| compound | system | functional | shortest Hf–O bond length [Å] | largest bond length d(Hf–O) [Å] | length of the Hf-F bond to the adsorbed species [Å] |
|---|---|---|---|---|---|
| bare (-111) surface of monoclinic HfO2 | surface Hf atom (bonded to 6 O, and to F of the adsorbate; 1.1 Å below the adsorbate-free surface's top heavy atom) beside intact adsorbed CHF3, coverage 0.76 per nm² | r²SCAN+rVV10 | 2.02 | 2.24 | 2.49 |